DFT results

C4O6 (P21/c, No. 14) was studied in LDA, where its theoretical smallest direct gap equals 3.756 eV.